Task: estimate the r2SCAN meta-GGA result for VGaSi2 (#5).
Answer: formation energy -0.18 eV/atom

Task: estimate the r2SCAN+U+rVV10 result for NiW2O7 (P1).
Answer: formation energy -1.86 eV/atom

Task: estimate the r2SCAN meta-GGA result for Gd2NF3 (#72).
Answer: formation energy -3.47 eV/atom

Task: estimate the r2SCAN meta-GGA result for BaY2MnHPO2F2 (R3m).
Answer: formation energy -2.79 eV/atom

Q: What does r2SCAN meta-GGA give for Cs3Cu2Br9 (R-3c)?
A: The formation energy is -1.05 eV/atom.

Q: What does r2SCAN meta-GGA give for Pd3Ge2O5 (#12)?
A: The formation energy is -1.16 eV/atom.

Q: What does r2SCAN meta-GGA give for Hf2Ga2N (#194)?
A: The formation energy is -0.92 eV/atom.

Task: estimate the r2SCAN+rVV10 result for CoPd4Sb2 (#185).
Answer: formation energy -0.30 eV/atom

Q: What does r2SCAN+U+rVV10 give for CdMn2WO6 (#146)?
A: The formation energy is -2.00 eV/atom.

Task: estimate the r2SCAN meta-GGA result for Hf6Ge (#12).
Answer: formation energy -0.26 eV/atom

Task: estimate the r2SCAN meta-GGA result for MnCr2VTe6 (R-3).
Answer: formation energy -0.49 eV/atom

Q: What does r2SCAN meta-GGA give for CaMn2As2 (#164)?
A: The formation energy is -0.92 eV/atom.

Task: estimate the r2SCAN meta-GGA result for bismuth(III) oxide (Bi2O3) (#144).
Answer: formation energy -1.20 eV/atom
When Bi2O3 (monoclinic, P21/c) is measured, the formation enthalpy is -574 kJ/mol, or -1.19 eV/atom (298 K).

Task: estimate the r2SCAN meta-GGA result for BaCu6Ga6 (#127).
Answer: formation energy -0.21 eV/atom

Task: estimate the r2SCAN meta-GGA result for CsPtAg (#131).
Answer: formation energy 0.54 eV/atom

Q: What does r2SCAN meta-GGA give for CaFe2Ge2 (#12)?
A: The formation energy is -0.31 eV/atom.

Task: estimate the r2SCAN meta-GGA result for Co3Ni (#194).
Answer: formation energy -0.02 eV/atom

Q: What does r2SCAN meta-GGA give for Zn2ZrO4 (#29)?
A: The formation energy is -2.50 eV/atom.

Q: What does r2SCAN meta-GGA give for V3Sn (#223)?
A: The formation energy is -0.15 eV/atom.
When it is measured, the formation enthalpy is -66.9 kJ/mol (cubic, 298 K).

Task: estimate the r2SCAN meta-GGA result for BaGa3SbO5 (#74).
Answer: formation energy -1.81 eV/atom

Task: estimate the r2SCAN+rVV10 result for Y2PtSe4 (P42/mnm).
Answer: formation energy -1.62 eV/atom

Q: What does r2SCAN+rVV10 give for CrFe3As3 (#12)?
A: The formation energy is -0.09 eV/atom.

Task: estimate the r2SCAN meta-GGA result for Mn3Zn (#123).
Answer: formation energy -0.07 eV/atom

Task: estimate the r2SCAN+rVV10 result for FeSc2TaS6 (P-31m).
Answer: formation energy -1.53 eV/atom

Task: estimate the r2SCAN+U result for Mo3ReO12 (#157).
Answer: formation energy -1.85 eV/atom

Task: estimate the r2SCAN meta-GGA result for FeGaGe2 (Cmmm).
Answer: formation energy 0.02 eV/atom

Q: What does r2SCAN meta-GGA give for Zn3InN3 (#137)?
A: The formation energy is -0.04 eV/atom.

Task: estimate the r2SCAN+rVV10 result for NiIrTaTe2 (#186).
Answer: formation energy -0.26 eV/atom

Task: estimate the r2SCAN meta-GGA result for W3N5 (P4/nmm).
Answer: formation energy -0.29 eV/atom

Q: What does r2SCAN meta-GGA give for GaBN2 (#4)?
A: The formation energy is -0.76 eV/atom.

Task: estimate the r2SCAN+rVV10 result for RhTaMoO7 (#186).
Answer: formation energy -2.01 eV/atom

Task: estimate the r2SCAN meta-GGA result for Ti2GeO2 (P1).
Answer: formation energy -2.20 eV/atom